formula	symmetry	case	method	remark	result
additional zinc atom in the amorphous Zr₂Al₂O₇ matrix	-	total cell charge +2, mean over cells of the lowest-energy site	r2SCAN	this method missed its lab check; a learned potential made the glass	shortest interatomic distance from Zn 1.97 Å
GaAs	F4̄3m	Zn_i at the As core of the Lomer edge dislocation, Burgers vector 1/2⟨110⟩, line along ⟨110⟩, glide plane (001), core structure: 5/7 ring, one defect per 16.0 Å of line	r2SCAN	the crystal between the cell's cores is strongly sheared	shortest interatomic distance from Zn in the bulk crystal (charge state +2) 2.51 Å; Löwdin charge of Zn in the bulk, charge state +2 1.40 e